{"compound": "Na4Ag3AuTe2Se2", "space_group": "Fmm2", "method": "PBEsol", "theoretical energy band gap [eV]": 0.00}
{"compound": "orthorhombic Ni₃Pd₂PtSi₃", "space_group": "Amm2", "system": "(010) slab, 21.0 Å film", "method": "PBEsol", "average nearest-neighbor distance ⟨dNN⟩ [Å]": 2.335, "slab thickness d between the centres of the outermost atoms [Å]": 19.62, "shortest interatomic distance [Å]": 2.269}
{"compound": "orthorhombic PtCoGe₂", "space_group": "Pmn2₁", "system": "(100) slab, 5.4 Å film", "method": "PBE", "average nearest-neighbor distance ⟨dNN⟩ [Å]": 2.381, "slab thickness d between the centres of the outermost atoms [Å]": 3.644, "shortest interatomic distance [Å]": 2.326}
{"compound": "Sc3SbTe6", "system": "sheet", "method": "r2SCAN+rVV10", "remark": "doubtful: it includes the strain energy of another functional's geometry", "mixing enthalpy ΔH_mix with respect to Sc₂Te₃ and Sb₂Te₃ in the same 2D structure [meV per atom]": -6.713}
{"compound": "GaAlIn2O6", "space_group": "Cm", "method": "MACE-MPA-0 (machine-learned potential)", "bulk modulus B [GPa]": 145}
{"compound": "monoclinic H₂FeSO₅", "space_group": "C2/c", "system": "substitutional N on the O site (N_O) (4-fold site), 1 in 20", "method": "LDA", "ΔE_sub [eV]": 2.36}
{"compound": "delafossite CoPtO₂", "system": "(112̄0) slab, 4.2 Å film", "method": "PW91", "remark": "doubtful: it includes the strain energy of another functional's geometry", "surface energy [J/m2]": 1.76}
{"compound": "ordered AlSe₀.₅S₀.₅", "system": "freestanding sheet", "method": "PBEsol", "remark": "doubtful", "ionization potential [eV]": 6.09}
{"compound": "GeSe2", "space_group": "I-42d", "system": "(110) surface, 6.4 Å film", "method": "PET-OMat-S (machine-learned potential)", "surface energy [J/m2]": 0.37}
{"compound": "monoclinic SnGeS₂Se₂", "space_group": "Pm", "system": "freestanding sheet, 3 layers", "method": "PBE+D3(BJ)", "remark": "doubtful", "ionization potential [eV]": 5.47}
{"compound": "rhombohedral ordered Ga₀.₅Al₀.₅P", "space_group": "R3m", "system": "(112̄0) slab, 5.8 Å film", "method": "RPBE", "ionization potential [eV]": 5.40}
{"compound": "NaAuCu2Hg2I8", "space_group": "F222", "method": "MACE-MPA-0 (machine-learned potential)", "formation energy [eV per atom]": -0.49}
{"compound": "RhCo", "space_group": "P63/mmc", "system": "(10-10) surface, 6.8 Å film", "method": "PBEsol", "net magnetic moment μ [μB/atom]": 1.18}
{"compound": "orthorhombic Ni₂CoSi₆", "space_group": "Immm", "method": "LDA", "average volume per atom [Å³/atom]": 12.4}
{"compound": "orthorhombic FeMoP", "space_group": "Pnma", "system": "(010) slab, 7.3 Å film", "method": "PBEsol", "remark": "doubtful", "electronic density of states near the Fermi level (within about 0.2 eV) [states/eV per atom]": 1.101}
{"compound": "LuVS4", "space_group": "I41/amd", "method": "PBEsol", "a [Å]": 8.721, "cell length c [Å]": 7.064}
{"compound": "ordered PtGe₀.₅Si₀.₅", "system": "thin film exposing the (100) face, about 7 Å thick (on the ordered crystal's own axes), with Ta for the outermost Ge", "method": "LDA", "electronic density of states near the Fermi level (within about 0.2 eV) [states/eV per atom]": 0.449}
{"compound": "trigonal HfTi₂CN₂", "space_group": "P3̄m1", "method": "PBEsol", "formation energy [eV per atom]": -1.64}
{"compound": "orthorhombic AuCsO", "space_group": "Cmcm", "system": "(100) slab, 11.6 Å film", "method": "r²SCAN", "ionization potential [eV]": 2.89}
{"compound": "rhombohedral SnCdS₃", "space_group": "R3̄", "system": "substitutional Tl on the Cd site (Tl_Cd), 1 in 6", "method": "B3LYP", "remark": "doubtful", "cell spin magnetic moment [Bohr magnetons]": 0.500, "maximum atom-resolved spin moment [Bohr magnetons]": 0.132}
{"compound": "YAl2N3", "space_group": "P-3m1", "system": "(10-10) surface, 8.1 Å film", "method": "r²SCAN", "work function Φ [eV]": 4.01}
{"compound": "rhombohedral GaBP₂", "space_group": "R3m", "system": "(112̄0) slab, 7.1 Å film", "method": "HSE06@PBE", "theoretical energy band gap [eV]": 1.51}
{"compound": "trigonal ordered Sn₀.₂₅Si₀.₇₅C", "space_group": "P3m1", "system": "(112̄0) slab, 8.0 Å film", "method": "PBEsol+D3(BJ)", "remark": "doubtful: it includes the strain energy of another functional's geometry", "surface energy [J/m2]": 2.61}
{"compound": "ZrO2", "space_group": "P42/nmc", "system": "(100) surface, 7.2 Å film", "method": "PBEsol", "ionization potential [eV]": 5.91}
{"compound": "tetragonal Ag₂NaSbS₄", "space_group": "I4̄2m", "system": "(100) slab, 9.1 Å film", "method": "PET-OMAD-S (machine-learned potential)", "surface energy [J/m2]": 0.31}
{"compound": "Zr3TiN4", "space_group": "P4/mmm", "system": "Hf substituting for Zr (site 1 of 2), under +0.75% of biaxial strain in the (001) plane, 1 in 12", "method": "PW91", "remark": "doubtful: it includes the strain energy of another functional's geometry", "ΔE_sub [eV]": 0.06}
{"compound": "tetragonal zirconium trialuminide", "system": "neutral Zr monovacancy (V_Zr), 40-atom cell, Al-rich", "method": "PET-OMAD-S (machine-learned potential)", "E_f [eV]": 0.63}
{"compound": "MoWSi4", "space_group": "Cmmm", "method": "LDA", "remark": "doubtful", "electronic density of states near the Fermi level (within about 0.2 eV) [states/eV per atom]": 0.087}
{"compound": "trigonal MoNbSSe₃", "space_group": "P3m1", "method": "r²SCAN", "remark": "doubtful", "electronic density of states near the Fermi level (within about 0.4 eV) [states/eV per atom]": 0.391}
{"compound": "monoclinic Al₂AgNi", "space_group": "C2/m", "method": "PET-OMat-S (machine-learned potential)", "average volume per atom [Å³/atom]": 14.6}
{"compound": "rhombohedral AlGaHgO₄", "space_group": "R3m", "system": "(112̄0) slab, 7.8 Å film", "method": "PBEsol", "conduction band minimum below the vacuum level [eV]": 5.46}
{"compound": "rhombohedral ordered Sn₀.₂Si₀.₈C", "space_group": "R3m", "system": "neutral Sn antisite on the Si site (Sn_Si) (site 3 of 4), 40-atom cell", "method": "PBEsol", "theoretical largest spacing between adjacent energy levels near the Fermi level [eV]": 0.773, "theoretical ε(lowest unoccupied) − ε(highest occupied) [eV]": 0.773}